DFT results

Q: What does HSE06 hybrid DFT give for Mg$_2$LaTaN$_4$ (Pmn2$_1$, #31)?
A: The calculated largest E$_g$ near the Fermi energy is 3.471 eV and the calculated occupied-unoccupied gap is 3.471 eV.

Task: estimate the DFT (PBEsol) result for the (001) surface of AuAg2Sn4 (C2/m) (16.6 Å film).
Answer: density of states within about 0.2 eV of the Fermi energy 0.408 states/eV per atom

Q: What does HSE06 hybrid DFT give for the (101) facet of Ti$_5$RhPd$_4$ (P4/mmm, #123) (8.4 Å film) (remark: doubtful: it includes the strain energy of another functional's geometry)?
A: The surface energy per unit area is 2.01 J/m^2.

Q: What does r2SCAN meta-GGA give for MgSc$_2$Hf (P4/mmm, #123)?
A: The calculated bandgap energy is 0.00 eV.

Task: estimate the DFT (PBEsol) result for Al substituting for Mn in Na2MnSnO4 (P2/m) (1 in 4).
Answer: unit-cell parameter a 5.460 Å, lattice parameter b 3.175 Å, unit-cell parameter c 5.740 Å, average distance from the dopant site to its 6 nearest neighbors 1.991 Å and change in cell volume per atom -0.634 %

Q: What does PET-MAD-S 1.6 (machine-learned potential) give for Y$_3$Sc$_2$ (C2/c, #15) (remark: without LO-TO splitting)?
A: The highest Γ-point phonon frequency is 176 cm^-1.

Q: What does r2SCAN meta-GGA give for the Ge$_{Al}$ defect in AlF$_3$ (Pm$\bar{3}$m, #221) (1 in 16)?
A: The total spin magnetic moment of the cell is 1 μ_B and the highest spin moment of any atom is 0.348 μ_B.

Task: estimate the DFT (PBEsol) result for the (110) facet of Y$_5$Ir$_4$Ni (P4/mmm, #123) (7.1 Å film).
Answer: electron work function 3.78 eV

Task: estimate the PBEsol+DMFT result for Cu$_2$MnGaSe$_4$ (I$\bar{4}$2m, #121).
Answer: largest paramagnetic-state d-shell local moment at long times 4.360 μ_B and largest equal-time local magnetic moment of any d shell 4.421 μ_B

Q: What does HSE06 hybrid DFT give for the (110) facet of Pt$_3$Ag$_5$ (P4/mmm, #123) (7.9 Å film)?
A: The calculated bandgap energy is 0.00 eV.

Task: estimate the r2SCAN+rVV10 result for the (11$\bar{2}$0) facet of Hf$_3$NbC$_2$Si$_2$ (P3m1, #156) (8.0 Å film) (remark: doubtful: it includes the strain energy of another functional's geometry).
Answer: surface energy per unit area 2.52 J/m^2

Q: What does r2SCAN meta-GGA give for Pt3Cu8 (C2/m)?
A: The unit-cell parameter a is 8.202 Å, the lattice parameter b is 3.713 Å and the unit-cell parameter c is 9.470 Å.

Q: What does HSE06 hybrid DFT give for Cd substituting for W in W (Im-3m) (1 in 32) (remark: doubtful: it includes the strain energy of another functional's geometry)?
A: The substitution energy E$_{sub}$ is 2.53 eV.

Q: What does DFT (PBEsol) give for HfZr$_5$C$_4$ (C2/m, #12)?
A: The Voigt–Reuss–Hill shear modulus is 104.4 GPa, the E$_{VRH}$ is 259.5 GPa, the Poisson's ratio (Hill) is 0.243, the longitudinal sound velocity v$_l$ (polycrystalline) is 6.402 km s⁻¹, the polycrystalline transverse sound velocity is 3.731 km s⁻¹ and the Θ$_D$ (elastic) is 498.3 K.

Task: estimate the HISS result for the Cr$_{Mo}$ defect in Nb$_4$MoSi$_3$ (C2/c, #15) (1 in 4).
Answer: density of states within about 0.4 eV of the Fermi energy 0.424 states/eV per atom

Q: What does HISS give for the As$_{O}$ defect (site 1 of 3) in BaTiV$_2$O$_8$ (C2/m, #12) (1 in 32)?
A: The calculated largest E$_g$ near the Fermi energy is 1.559 eV, the calculated occupied-unoccupied gap is 1.001 eV, the total spin magnetic moment of the cell is 1 μ_B and the highest spin moment of any atom is 0.599 μ_B.